tetragonal ZrTa₃Nb₄ (P4/mmm), neutral V_Ta defect (site 2 of 3), 32 atoms per supercell by HSE => DOS within ~0.4 eV of E_F 1.029 states/eV per atom